Simulation summary

| Compound | Case | Functional | Remark | Bond dissociation energy at 0 K [eV] |
|---|---|---|---|---|
| gas-phase PtOF fragmenting into PtO and atomic fluorine | - | PBE0-D3(BJ)//ωB97X-D3(BJ) | not checked against measurements; a ground state's spin is unsure | 3.90 |
| gas-phase dissociation Si(vinyl)Cl → Si(vinyl) + Cl | - | B2GP-PLYP-D3(BJ)//ωB97X-D3(BJ) | not checked against measurements | 4.51 |
| the gas-phase dissociation Sr(O2CH)2 → Sr(O2CH) + O2CH | - | r²SCAN-D4//ωB97X-D3(BJ) | not checked against measurements | 5.33 |
| gas-phase dissociation Cu(CNMe) → Cu + CNMe | CNMe: methyl isocyanide | r²SCAN-D4//ωB97X-D3(BJ) | not checked against measurements | 1.14 |